Zn3In2Se6 [R3]
functional: MS2
remark: doubtful: it includes the strain energy of another functional's geometry
heat of formation: -0.60 eV per atom

Mg3Hg4Se2Te5 [R3m]
functional: PBEsol+D3(BJ)
remark: doubtful: it includes the strain energy of another functional's geometry
heat of formation: -0.41 eV per atom

Cd3MgS3Se [P4/mmm]
functional: PET-MAD-S 1.6 (machine-learned potential)
heat of formation: -0.93 eV per atom

Al3BP4 [Amm2]
functional: SCAN+rVV10
heat of formation: -0.48 eV per atom

Ti4Co [Ibam]
functional: MACE-MPA-0 (machine-learned potential)
heat of formation: -0.11 eV per atom

MnCu2B4 [Immm]
functional: r2SCAN+rVV10
remark: doubtful
heat of formation: 0.05 eV per atom

V2RhPd [P4/mmm]
functional: DFT (PBEsol)
heat of formation: -0.31 eV per atom

La3ZrIr2Rh2 [P4mm]
functional: DFT (PBEsol)
heat of formation: -0.59 eV per atom

In2Sb2B3N7 [Imm2]
functional: PET-OMat-S (machine-learned potential)
heat of formation: 0.21 eV per atom

NaSnF2Cl [P21/m]
functional: r2SCAN meta-GGA
heat of formation: -2.29 eV per atom

BaMgAg2P2O8 [P-3]
functional: DFT (PBEsol)
heat of formation: -2.20 eV per atom

PbPdPt2O6 [Cmmm]
functional: r2SCAN meta-GGA
heat of formation: -0.77 eV per atom